| crystal | functional | Ba-L bond length in the reactant (L = leaving ligand, bound through N) [Å] | sum of Wiberg-Mayer bond orders to the leaving ligand | inverse compliance constant of the breaking bond [N/m] | net Bader charge on the leaving group in the reactant [e] | bond snapping energy (electronic, unrelaxed fragments) [kJ mol⁻¹] |
|---|---|---|---|---|---|---|
| gas-phase reaction Ba(NEtMe)2 → Ba(NEtMe) + NEtMe | PBE0-D3(BJ) | 2.411 | 0.36 | 130 | -0.75 | 260 |
| gas-phase reaction Ba(NEt2)2 → Ba(NEt2) + NEt2 | PBE0-D3(BJ) | 2.424 | 0.36 | 126 | -0.75 | 263 |